DFT results

Crystal	Space group	Theory	Formation energy [eV/atom]
TiV3C3	R3m, No. 160	RPA@r²SCAN	-0.52
Pb2CdSnS4	I4/mmm, No. 139	DFT-PBEsol	-0.50
Nb3ZnIn2	P4/mmm, No. 123	DFT-r2SCAN	-0.08
Sc2Te2Se	Immm, No. 71	MS-PBEl	-1.41